At the r2SCAN+rVV10 level, triclinic IrNb₄Se₁₀ (P1̄) shows an Ir 5d electron count per atom (filled states) of 7.7, a DOS-weighted average of E − EF over occupied Ir 5d states of -3.43 eV, a Nb 4d electron count per atom (filled states) of 4.0, a Se 4p electron count per atom (filled states) of 4.3 and a DOS-weighted average of E − EF over occupied Se 4p states of -3.53 eV.

At the r2SCAN+rVV10 level, Cs3RbOCl2 (Immm) shows a Cl 3p electron count per atom (filled states) of 5.8 and a Cl 3p-band center vs. VBM (occupied states) of -4.40 eV.

According to r2SCAN+rVV10, orthorhombic Na₃Ba₂SrBiSb₂ (Amm2) has a Ba 5p electron count per atom (filled states) of 6.0, a Ba 5p-band center vs. VBM (occupied states) of -13.51 eV, a Bi 6s electron count per atom (filled states) of 1.8, a Bi 6s-band center vs. VBM (occupied states) of -9.68 eV, a Bi 6p electron count per atom (filled states) of 4.8 and a Bi 6p-band center vs. VBM (occupied states) of -1.09 eV.

At the r2SCAN+rVV10 level, monoclinic BiMnIn₂Se₆ (C2/c) shows a Bi 6s electron count per atom (filled states) of 2.0, a DOS-weighted average of E − EF over occupied Bi 6s states of -10.31 eV, a Bi 6p electron count per atom (filled states) of 2.3, a Mn 3d electron count per atom (filled states) of 5.3, a DOS-weighted average of E − EF over occupied Mn 3d states of -3.35 eV and an In 5s electron count per atom (filled states) of 1.0.

According to DFT (r2SCAN), HfTiZnGa (I-4m2) has a Ga 4s electron count per atom (filled states) of 1.2, a DOS-weighted average of E − EF over occupied Ga 4s states of -6.99 eV, a Ga 4p electron count per atom (filled states) of 2.8 and a DOS-weighted average of E − EF over occupied Ga 4p states of -2.89 eV.

At the r2SCAN+U level, tavorite-type Li₂FeV(PO₄)₂F₂ shows a Fe 3d electron count per atom (filled states) of 5.6, a Fe 3d-band center vs. VBM (occupied states) of -7.09 eV, a V 3d electron count per atom (filled states) of 3.0, a V 3d-band center vs. VBM (occupied states) of -2.27 eV, a P 3p electron count per atom (filled states) of 1.0 and a P 3p-band center vs. VBM (occupied states) of -6.42 eV.

According to DFT (r2SCAN), tetragonal GeV₄S₈ (I4̄m2) has a Ge 4s electron count per atom (filled states) of 1.3, a Ge 4s-band center vs. VBM (occupied states) of -10.72 eV, a Ge 4p electron count per atom (filled states) of 2.1, a V 3d electron count per atom (filled states) of 3.8, a V 3d-band center vs. VBM (occupied states) of -2.04 eV and a S 3p electron count per atom (filled states) of 4.6.

At the DFT (r2SCAN) level, tetragonal GdAgS₂ (P4₁2₁2) shows an Ag 4d electron count per atom (filled states) of 9.8, an Ag 4d-band center vs. VBM (occupied states) of -3.47 eV, a Gd 5d electron count per atom (filled states) of 1.8, a Gd 4f electron count per atom (filled states) of 7.1, a Gd 4f-band center vs. VBM (occupied states) of -4.91 eV and a S 3p electron count per atom (filled states) of 4.8.